Computed values

cubic yttrium sesquioxide, zirconium at the yttrium position next to an yttrium vacancy defect (ZrY–VY), charge -1, spin 1/2, on the Y site with 6 O at a mean 2.28 Å and the Y site with 6 O at a mean 2.28 Å, about C1 symmetry, nucleus: Y with 6 O at 2.11 to 2.40 Å, 2.4 Å from the atom with the most spin
functional: DD-PBE0 on HSE06 geometries
remark: this charge is never the stable one
net spin on the atom (in its Voronoi cell): -0.005 electrons

zinc-blende GaP in F-43m, N on P's site next to Si on Ga's site, charge 0, spin 1/2, about Cs symmetry, nucleus: Ga with 4 P at 2.35 to 2.41 Å, 4.07 Å from the atom with the most spin, mean of 2 alike
functional: DD-PBE0 on HSE06 geometries
remark: probably depends on the cell's size
net spin on the atom (in its Voronoi cell): 0.026 electrons

zircon-type hafnium(IV) silicate, fluorine at the oxygen position next to phosphorus at the silicon position (FO–PSi), charge +1, spin 1/2, about Cs symmetry, nucleus: Hf with 7 O at 2.09 to 2.26 Å and 1 F at 2.22 Å, 3.52 Å from the atom with the most spin
functional: PBEsol on HSE06 geometries
remark: this charge is never the stable one
net spin on the atom (in its Voronoi cell): 0.014 electrons

monoclinic hafnium(IV) oxide in #14, zirconium at the hafnium position next to interstitial copper (Zr_Hf–Cu_i), charge 0, spin 1/2, about C1 symmetry, nucleus: Hf with 7 O at 2.07 to 2.27 Å and 1 Cu at 2.72 Å, 3.39 Å from the atom with the most spin
functional: PBEsol on HSE06 geometries
remark: this charge is never the stable one
net spin on the atom (in its Voronoi cell): 0.074 electrons

4H-carborundum, antisite carbon on the silicon sublattice next to scandium at the silicon position (CSi–ScSi), 4H polytype, charge 0, spin 1/2, on the hexagonal site of Si and the quasi-cubic site of Si, about Cs symmetry, nucleus: Si with 4 C at 1.87 to 1.89 Å, 1.87 Å from the atom with the most spin
functional: r2SCAN on HSE06 geometries
net spin on the atom (in its Voronoi cell): 0.003 electrons

zinc-blende SiGe in F-43m, Pd on Si's site, an ordered alloy, charge -1, spin 1/2, about C1 symmetry, nucleus: Si with 4 Ge at 2.40 to 2.41 Å, 3.99 Å from the atom with the most spin, mean of 2 alike
functional: r2SCAN on HSE06 geometries
remark: not the lowest state that a search found; the ground state is unsure; sensitive to the k-mesh
net spin on the atom (in its Voronoi cell): 0.030 electrons

Si (elemental silicon), substitutional platinum next to substitutional selenium (PtSi–SeSi), charge +1, spin 1/2, about C1 symmetry, nucleus: Si with 4 Si at 2.35 to 2.36 Å, 5.97 Å from the atom with the most spin
functional: hybrid DFT (HSE06)
remark: sensitive to the k-mesh
net spin on the atom (in its Voronoi cell): 0.028 electrons
net s spin on the atom (in its PAW sphere): 0.003 electrons
net p spin on the atom (in its PAW sphere): 0.011 electrons
net d spin on the atom (in its PAW sphere): 0.001 electrons

monoclinic zirconium(IV) oxide in #14, gallium at the zirconium position next to tantalum at the zirconium position (GaZr–TaZr), charge -1, spin 1/2, about C1 symmetry, nucleus: Ta with 7 O at 2.02 to 2.22 Å, part of the defect and with the most spin
functional: DD-PBE0 on HSE06 geometries
net spin on the atom (in its Voronoi cell): 0.593 electrons

corundum (aluminum(III) oxide), chlorine at the oxygen position next to silicon at the aluminum position (ClO–SiAl), charge -1, spin 1/2, about C1 symmetry, nucleus: Si with 3 O at 1.84 to 2.03 Å, part of the defect and with the most spin
functional: r2SCAN on HSE06 geometries
net spin on the atom (in its Voronoi cell): 0.550 electrons

β-trisilicon tetranitride, rhenium at the silicon position (ReSi), charge +1, spin 1, about Cs symmetry, nucleus: Si with 4 N at 1.72 to 1.74 Å, 3.09 Å from the atom with the most spin, mean of 2 alike
functional: PBEsol on HSE06 geometries
net spin on the atom (in its Voronoi cell): 0.018 electrons

rutile titanium(IV) oxide, platinum at the titanium position (PtTi), charge -1, spin 1/2, about D2h symmetry, nucleus: Ti with 6 O at 1.91 to 2.01 Å, 2.95 Å from the atom with the most spin, mean of 2 alike
functional: hybrid DFT (HSE06)
net spin on the atom (in its Voronoi cell): 0.024 electrons
net d spin on the atom (in its PAW sphere): 0.024 electrons

rutile SnO2 in P42/mnm, Zn on Sn's site, charge +2, spin 2, about C2v symmetry, nucleus: Sn with 6 O at 2.06 to 2.10 Å, 4.24 Å from the atom with the most spin, mean of 4 alike
functional: r2SCAN on HSE06 geometries
remark: a lower, rearranged state exists
net spin on the atom (in its Voronoi cell): -0.001 electrons

AlN (aluminium nitride), gallium at the aluminum position next to yttrium at the aluminum position (GaAl–YAl), charge +1, spin 1/2, about C1 symmetry, nucleus: Y with 5 N at 2.14 to 2.85 Å, part of the defect, 2.2 Å from the atom with the most spin
functional: PBEsol on HSE06 geometries
net spin on the atom (in its Voronoi cell): 0.046 electrons

diamond (carbon), substitutional magnesium next to the vacancy (MgC–VC), charge +1, spin 3/2, about C2h symmetry, nucleus: C with 3 C at 1.48 to 1.52 Å and 1 Mg at 2.10 Å, 2.79 Å from the atom with the most spin, mean of 4 alike
functional: r2SCAN on HSE06 geometries
remark: a state with opposed spins is lower; the ground state is unsure
net spin on the atom (in its Voronoi cell): 0.298 electrons

hexagonal lanthanum sesquioxide, copper at the lanthanum position (CuLa), charge +1, spin 1/2, about C1 symmetry, nucleus: La with 7 O at 2.29 to 2.70 Å, 2.68 Å from the atom with the most spin
functional: PBEsol on HSE06 geometries
remark: a lower, rearranged state exists
net spin on the atom (in its Voronoi cell): 0.010 electrons

GaAs (gallium monoarsenide), antisite gallium on the arsenic sublattice next to silicon at the arsenic position (GaAs–SiAs), charge +1, spin 1, about Cs symmetry, nucleus: Ga with 3 As at 2.42 to 2.45 Å and 1 Ga at 2.55 Å, 2.55 Å from the atom with the most spin, mean of 2 alike
functional: PBEsol on HSE06 geometries
remark: the ground state is unsure; a mean over unlike nuclei or directions; not a gapped ground state in this method
net spin on the atom (in its Voronoi cell): 0.147 electrons

sinoite (disilicon dinitride oxide), boron at the silicon position next to fluorine at the oxygen position (BSi–FO), charge -1, spin 1/2, about C1 symmetry, nucleus: Si with 1 O at 1.63 Å and 3 N at 1.69 to 1.75 Å, 3.26 Å from the atom with the most spin
functional: r2SCAN on HSE06 geometries
remark: this charge is never the stable one
net spin on the atom (in its Voronoi cell): 0.023 electrons

MgO (magnesium monoxide), aluminum at the magnesium position next to scandium at the magnesium position (AlMg–ScMg), charge +1, spin 1/2, about C2v symmetry, nucleus: Sc with 6 O at 2.13 to 2.20 Å, part of the defect and with the most spin
functional: r2SCAN on HSE06 geometries
net spin on the atom (in its Voronoi cell): 0.601 electrons

HfZrO4 (hafnium zirconate) in #7, aluminum at the hafnium position next to interstitial hydrogen (Al_Hf–H_i), polar orthorhombic phase, Hf and Zr in alternate (001) planes, charge -1, spin 1/2, about C1 symmetry, nucleus: Zr with 7 O at 2.07 to 2.25 Å, 3.54 Å from the atom with the most spin
functional: DD-PBE0 on HSE06 geometries
remark: this charge is never the stable one
net spin on the atom (in its Voronoi cell): 0.025 electrons

GaN (gallium mononitride), scandium at the gallium position next to a native nitrogen interstitial (Sc_Ga–N_i), charge +2, spin 1/2, about Cs symmetry, nucleus: Sc with 6 N at 2.02 to 2.40 Å, part of the defect, 2.36 Å from the atom with the most spin
functional: r2SCAN on HSE06 geometries
net spin on the atom (in its Voronoi cell): 0.024 electrons